Simulation summary

DFT (PBEsol) run on FeCdO2 in P4/mmm, P = 1.5 GPa finished: lattice constant a = 3.838 Å, density = 7.344 g/cm³, mean distance to the nearest neighbour = 2.054 Å, shortest distance from Fe to its first shell of neighbours = 1.919 Å, longest distance from Fe to its first shell of neighbours = 1.919 Å, change in volume = -1.092 %
PBE+D3(BJ) run on Ga4TeSe2S in P3m1, (0001) in-plane biaxial strain of -1.2% finished: lattice constant a = 3.767 Å, lattice constant c = 16.02 Å, density = 5.032 g/cm³, mean distance to the nearest neighbour = 2.458 Å, shortest distance from S to its first shell of neighbours = 2.397 Å, longest distance from S to its first shell of neighbours = 2.397 Å